As measured, ZrO2 (amorphous) has a mean surface energy of 0.7 J/m² (surface enthalpy, derived from calorimetric data). SCAN gives the (001) surface of anatase-type ZrO2 (film 13.3 angstroms in thickness) (remark: doubtful: it includes the strain energy of another functional's geometry) a surface energy σ of 1.30 J m⁻².
TPSS gives a Ba atom occupying a Sr lattice site in cubic SrTiO3 [No. 221] (1 out of 8) (remark: doubtful: it includes the strain energy of another functional's geometry) an energy of substitution of 0.16 eV.
r2SCAN meta-GGA predicts that the (100) surface of BaSi [Cmcm] (4.9 Å film) has an average nearest-neighbor distance ⟨dNN⟩ of 2.803 Å, a separation of the film's two opposite outermost atomic planes of 3.398 Å and a minimum interatomic distance of 2.419 Å.
GGA-PBEsol predicts that the (001) surface of CdSe2O5 [No. 15] (film 10.4 angstroms in thickness) has an ionisation energy of 6.62 eV.